First-principles data

Crystal, Symmetry, Case, Theory, Nearest-neighbor Mg-N distance (charge state 0) [Å], Magnesium displacement from the lattice site in the 0 charge state [Å], Nearest-neighbor Mg-N distance (charge state -1) [Å], Magnesium displacement from the lattice site in the -1 charge state [Å], Nearest-neighbor Mg-N distance (charge state -2) [Å], Magnesium displacement from the lattice site in the -2 charge state [Å]
β-Si3N4, P63/m, Mg on Si's site, DD-RSH-CAM, 1.91, 0.12, 1.92, 0.10, 1.94, 0.07